With r2SCAN+U, we obtain for NiMgO2 [R-3m] a ΔHf of -2.14 eV atom⁻¹.